Calculations on the gas-phase dissociative ionization e⁻ + YPhCl2 → YPhCl⁺ + Cl + 2 e⁻ with CCSD(T)//ωB97X-D3(BJ) (remark: not checked against measurements) yield a 0 K thermochemical threshold energy of 11.21 eV. With r2SCAN+rVV10, we obtain for the band of the O-H stretch of weakly hydrogen-bonded OH bonded to Si (the lower in wavenumber of 2 such; one mode per cell) at the reacting site after the step O-Hf(C5H5)(OH)2* + H2O → O-Hf(OH)3* + CpH (earlier: HfCp(NMe2)3 binds at O-H and loses NMe2 as HNMe2, then H2O replaces the grafted group's NMe2 with OH, releasing HNMe2 (twice)) on α-cristobalite SiO2(101) surface with 4.9 single silanol groups per nm² (cell area 1.6 nm²) (remark: such values missed their lab check in r2SCAN+rVV10; the product may have lower forms) a harmonic normal-mode frequency of 3711 1/cm and a harmonic frequency of the deuterated isotopologue (D replacing H) of 2703 1/cm. With HSE06 on r2SCAN geometries, we obtain for an H atom (of a hydroxyl; nearest O at 0.978 and 1.84 Å; its O has In at 2.09 Å (which has 5 O), In at 2.16 Å (6 O)) at an O vacancy holding two H (charge +2; as one H on metal and a hydroxyl; the missing O was bonded to 2 In and 1 Zn; nearest metals Zn at 1.8 Å, In at 2.2 Å, In at 2.5 Å, In at 3.4 Å and In at 3.4 Å) in amorphous InZnO_x (In/Zn = 5/1) (remark: such values missed their lab check, which had only other elements; a learned potential made the glass) a ²H C_Q of 0.254 MHz and an asymmetry η_Q of the quadrupole coupling tensor of 0.07. Calculations on a C interstitial in 3C-SiC [F-43m, No. 216] (spin-polarized, total moment 0 μB at charge state +2 and 1 μB at charge state +1) with DD-r2SCAN (remark: a lower electronic state was found; from an extrapolated curve; such barriers missed their lab check, and real ones can be far lower) yield a height of the crossing point above the initial-state minimum in the configuration coordinate diagram, electron capture at q = +2 of 0.32 eV. Calculations on a defect pair of O-site F and Hf-site Sr in m-HfO2 (charge -1, on the O site with 3 Hf at 2.04 to 2.14 Å, atom: F with 2 Hf at 2.07 to 2.20 Å, 1 Sr at 2.30 Å and 3 O at 2.43 to 2.67 Å, part of the defect) with r2SCAN ΔSCF (remark: such values missed their lab check, which had only other elements) yield a F 1s core-level shift with respect to F_O in the +1 charge state of -0.74 eV, an initial-state component of the F 1s XPS chemical shift, referenced to fluorine substituting for oxygen in the +1 charge state of -0.84 eV and a final-state contribution to the F 1s core-level shift relative to F on the O site in charge state +1 of 0.10 eV. Calculations on a C atom (in C8H13Pt; bonded to H, 2 C and Pt; one of 2 alike) of reacted Pt(MeCp)Me3 (split into C8H13Pt (on Ga and N) and CH3 (on Ga)) on clean GaN(10-10) surface (surface concentration Γ = 1.01 nm⁻²) with r2SCAN on r2SCAN+rVV10 geometries (remark: other products may be lower) yield a ground-state Bader charge of C of -0.19 e, a final-state Bader charge of C, including the core-hole charge of -1.16 e, a ΔN_Bader of the adsorbate (core-hole state minus ground state, overestimates charge transfer) of 0.33 and a spread of the C 1s initial-state shifts across like atoms (highest minus lowest) of 0.29 eV. Calculations on B at the fcc Cu Σ19(331)[1-10] symmetric tilt grain boundary (solute concentration at the boundary of 1 atom/1.11 nm²) with RPBE (remark: the same calculation in r2SCAN missed its lab check) yield a segregation energy from interstitial solution in bulk copper to the energetically most favourable site (negative if bound) of -1.29 eV. With LDA on r2SCAN+rVV10 geometries, we obtain for a shorted capacitor of polar (Pca21) Hf0.5Zr0.5O2 (001) between Ta-ended TaN(111) electrodes (8 cation planes thick, ordered alloy, rock-salt TaN strained to fit the film, abrupt single-domain model, polarization counted from cubic fluorite, with 1 O added for each outermost cation at its top interface, polarized toward the top interface) (remark: not checked against measurements; an electrode reconstructed; an electrode reconstructed in the reference capacitor) an electron barrier shift ΔΦ_e at the upper interface (nonstoichiometric minus stoichiometric) of -0.95 eV. Calculations on an In atom (bonded to 6 O; 2.03 Å from the defect) at an O vacancy (charge +2; the missing O was bonded to 3 In and 1 Zn; nearest metals In at 2.0 Å, Zn at 2.4 Å, In at 2.5 Å, In at 2.6 Å and Zn at 3.2 Å) in amorphous InZnO_x (In/Zn = 2/1) with LAK on r2SCAN geometries (remark: such values missed their lab check, which had only other elements; a learned potential made the glass) yield a ¹¹⁵In quadrupolar coupling constant C_Q of -106 MHz. Calculations on Ti-site Os in tetragonal SrTiO3 (spin-polarized, total moment 0 μB at charge state +4 and 1 μB at charge state +3) with HSE06 (remark: depends on the cell's size; may include a distortion of the host itself; from an extrapolated curve; such values missed their lab check) yield an E(q = +3, R_eq of q = +4) − E(q = +3, R_eq of q = +3) of 0.80 eV and a Huang–Rhys factor in charge state +3, starting from the geometry of charge state +4 of 16. Calculations on the reaction of adsorbed NH3 with adsorbed iodine to form adsorbed NH2 and adsorbed HI on Al/Cu-terminated η2-CuAl(001), with cell axes ordered b < c < a with RPBE//rev-vdW-DF2 (remark: not checked against measurements) yield a ΔE of reaction with adsorbates at infinite separation of 1.44 eV. Calculations on Sr on Zr's site next to a vacancy of O in monoclinic ZrO2 [P21/c] (charge -1, spin 1/2, on the O site with 3 Zr at a mean 2.09 Å, about C1 symmetry, nucleus: Zr with 7 O at 2.04 to 2.29 Å, 3.53 Å from the atom with the most spin) with PBEsol on HSE06 geometries yield a Voronoi spin population of the atom of 0.007 electrons.